First-principles data

ZrSn2GeO8 (space group Cmm2) by r2SCAN => hole effective mass (harmonic mean over directions) 1.635 mₑ
GeSi6C7 (space group R3m), with the lattice vectors of SnSi6C7 by PBE => hole effective mass (harmonic mean over directions) 0.583 mₑ